crystal  case  method  remark  mean height above the valence-band top of the Zr d level resonant with the conduction band [eV]  lower edge of the resonant Zr d level in the CB with respect to the VBM [eV]  upper edge of the Zr d level in the conduction band relative to the VBM [eV]  filling fraction of the Zr d band within the conduction band [%]  proportion of the zirconium d level in the conduction band residing on zirconium [%]
zirconium-doped Zn2SnO4 (P4122) with Zr substituting on 6.25% of Sn sites (7.7×10²⁰ cm⁻³)  periodic neutral impurities, r2SCAN lattice of the undoped host, spin-orbit coupling neglected  TASK on r2SCAN geometries  not checked against measurements  5.76  5.34  6.06  0.0  55